| Formula | Space group | System | Theory | Remark | Result |
|---|---|---|---|---|---|
| BrClLa2O8Sb4 | I4/mmm | - | r²SCAN | - | directional harmonic mean hole mass ⟨1/mh*⟩⁻¹ 0.777 m₀; ΔH_mix relative to LaSb2O4Cl (P4/mmm) and LaSb2O4Br (P4/mmm) 1.480 meV per atom |
| Ti4Pd | I4/mmm | W substituting for Ti (next to 1 Pd and 13 Ti), 1 in 20 | r2SCAN+SOC | doubtful: it includes the strain energy of another functional's geometry | ΔE_sub -0.3 eV |
| Sr8BiSb2AsBr4 | Pm | - | r²SCAN | - | E_f -1.8 eV/atom |
| Cd5Se5TeZn | Pmm2 | Sb atom occupying a Cd lattice site (site 5 of 5), 1 in 10 | WC | - | calculated largest energy gap near the Fermi level 0.721 eV; calculated energy separation between the highest filled and lowest empty states 0.000 eV |